formula; case; theory; remark; quadrupole coupling C_Q of ²H [MHz]; field-gradient asymmetry η
a-InGaZnO4; "H atom (neighbours In at 1.97 Å (which has 5 O), In at 2.25 Å (5 O); nearest O at 2.64 and 2.79 Å) at an O vacancy holding one H (charge +1; as H on metal; the missing O was bonded to 3 In and 1 Ga; nearest metals In at 2.1 Å, In at 2.2 Å, Ga at 2.3 Å, In at 2.3 Å and Ga at 3.3 Å)"; r²SCAN; "such values missed their lab check, which had only other elements; a learned potential made the glass"; 0.026; 0.48